Q: What does DFT (PBEsol) give for Pd₃PtSi₈ [No. 12]?
A: The formation enthalpy is -0.36 eV per atom.

Q: What does hybrid DFT (HSE06) give for W₂Co₃Pt₄ [No. 12] (remark: doubtful: it includes the strain energy of another functional's geometry)?
A: The formation enthalpy is -0.22 eV per atom.

Task: estimate the DFT (r2SCAN) result for Ga₂AlBAs₄ [No. 8].
Answer: formation enthalpy -0.29 eV per atom

Q: What does MACE-MPA-0+D3(BJ) (machine-learned potential) give for LiCaAs [No. 129]?
A: The formation enthalpy is -1.12 eV per atom.

Task: estimate the DFT (r2SCAN) result for Ge₈S₃SeTe₄ [No. 8] (remark: doubtful: it includes the strain energy of another functional's geometry).
Answer: formation enthalpy -0.08 eV per atom

Q: What does MACE-MPA-0 (machine-learned potential) give for Sc₂AgGa₂ [No. 127]?
A: The formation enthalpy is -0.53 eV per atom.

Q: What does DFT (r2SCAN) give for LaBiO2Te [I4mm]?
A: The formation enthalpy is -2.11 eV per atom.

Task: estimate the mBEEF result for RbAgHgTe2 [C2/m] (remark: doubtful: it includes the strain energy of another functional's geometry).
Answer: formation enthalpy -0.56 eV per atom

Q: What does DFT-LDA give for Cd₃Zn₂Se₂Te₃ [No. 44] (remark: doubtful: it includes the strain energy of another functional's geometry)?
A: The formation enthalpy is -0.41 eV per atom.

Q: What does DFT (r2SCAN) give for Cs₄Ca₂Cl₄I₃Br [No. 38]?
A: The formation enthalpy is -2.32 eV per atom.

Q: What does DFT-LDA give for Zr₃MoRu₂Si₃ [No. 38] (remark: doubtful: it includes the strain energy of another functional's geometry)?
A: The formation enthalpy is -0.90 eV per atom.

Q: What does SCAN+rVV10 give for Mg₂Zn₃O₅ [No. 5]?
A: The formation enthalpy is -2.19 eV per atom.

Q: What does DFT (PBEsol) give for PdAu₃Cu₂Sn₈ [No. 6]?
A: The formation enthalpy is -0.19 eV per atom.

Q: What does hybrid DFT (HSE06) give for Pt₂AgTe₃ [No. 164] (remark: doubtful: it includes the strain energy of another functional's geometry)?
A: The formation enthalpy is -0.42 eV per atom.

Task: estimate the DFT (r2SCAN) result for SrMgAg [P4/nmm].
Answer: formation enthalpy -0.22 eV per atom

Task: estimate the optB88-vdW result for Hf₂TiSe₄Te₂ [No. 8] (remark: doubtful: it includes the strain energy of another functional's geometry).
Answer: formation enthalpy -1.15 eV per atom

Task: estimate the PET-MAD-S 1.6 (machine-learned potential) result for Pt₃AgGa₂ [No. 123].
Answer: formation enthalpy -0.48 eV per atom

Task: estimate the DFT (r2SCAN) result for Ti8C2N3 [C2/m].
Answer: formation enthalpy -1.35 eV per atom

Q: What does r²SCAN+D3(BJ)+SOC give for KPtF₆ [No. 166]?
A: The formation enthalpy is -1.96 eV per atom.

Task: estimate the DFT (r2SCAN) result for Zr₃Re₈Al [No. 156].
Answer: formation enthalpy -0.33 eV per atom

Task: estimate the DFT (PBEsol) result for Ba₂MnO₃ [No. 15] (remark: not the ground state).
Answer: formation enthalpy -2.23 eV per atom

Task: estimate the TPSS result for AuCd₂GaO₄ [No. 39] (remark: doubtful: it includes the strain energy of another functional's geometry).
Answer: formation enthalpy -0.91 eV per atom

Task: estimate the DFT (r2SCAN) result for CuSn₄ [No. 125].
Answer: formation enthalpy 0.13 eV per atom

Task: estimate the optB86b-vdW result for full-Heusler HfNi₂Sn (remark: doubtful: it includes the strain energy of another functional's geometry).
Answer: formation enthalpy -0.53 eV per atom

Q: What does DFT-LDA give for La2RhNiB2N2 [P-4m2] (remark: doubtful: it includes the strain energy of another functional's geometry)?
A: The formation enthalpy is -1.22 eV per atom.

Task: estimate the PET-OMAD-S (machine-learned potential) result for Cu3AgGa2Al2Te8 [C2].
Answer: formation enthalpy -0.24 eV per atom

Task: estimate the DFT-LDA result for SrYLuF₈ [No. 5] (remark: doubtful: it includes the strain energy of another functional's geometry).
Answer: formation enthalpy -4.30 eV per atom

Q: What does DFT (r2SCAN) give for VW₃B₈ [No. 191]?
A: The formation enthalpy is -0.23 eV per atom.

Q: What does DFT (r2SCAN) give for Sc₄ZrTi₆Mn₅P₈ [No. 35] (remark: doubtful)?
A: The formation enthalpy is -1.07 eV per atom.

Task: estimate the PET-OMat-S (machine-learned potential) result for Sc4TiSb5 [I4/mmm].
Answer: formation enthalpy -0.80 eV per atom

Task: estimate the DFT-LDA result for RbKN4 [C2/m] (remark: doubtful: it includes the strain energy of another functional's geometry).
Answer: formation enthalpy -0.39 eV per atom

Q: What does MS0 give for PtPdIn [No. 12] (remark: doubtful: it includes the strain energy of another functional's geometry)?
A: The formation enthalpy is -0.47 eV per atom.